crystal, symmetry, case, method, remark, substitution energy [eV]
AgAlSe₂, I2₁2₁2₁, "mercury dopant on a silver site (Hg(Ag)), under -1.5% of biaxial strain in the (100) plane, 1 in 8", r2SCAN meta-GGA, -, 1.22
WO₃, Cmcm, "vanadium dopant on a tungsten site, 1 in 8", r2SCAN meta-GGA, doubtful: it includes the strain energy of another functional's geometry, 1.96
SnSi₅C₆, Cm, "phosphorus dopant on a carbon site (P(C)) (site 4 of 6), 1 in 12", rVV10, doubtful: it includes the strain energy of another functional's geometry, 2.75
CsCl-type FeRh, -, "gold dopant on a rhodium site (Au(Rh)), 1 in 16", SevenNet-0 (machine-learned potential), -, 0.84
PbGe₇, Pmm2, "arsenic dopant on a germanium site (As(Ge)) (site 4 of 5), 1 in 28", r2SCAN meta-GGA, -, 0.20
rock-salt TiN, Fm-3m, "Sn substituting for Ti, 1 in 16", DFT (PBE), -, 6.57
Sn₃ZnO₄, Pmm2, "chlorine dopant on an oxygen site (Cl(O)) (next to 2 Zn), 1 in 16", DFT (PBEsol), doubtful: it includes the strain energy of another functional's geometry, 2.07
Cu2O, Pn-3m, "Cl substituting for O, 1 in 8", DFT-LDA, doubtful: it includes the strain energy of another functional's geometry, 3.36